{"compound": "tetragonal MgAu2Bi(110) slab", "space_group": "P4/mmm", "system": "film 4.8 angstroms in thickness", "method": "HSE12s", "DOS near EF (about ±0.2 eV) [states/eV per atom]": 0.397}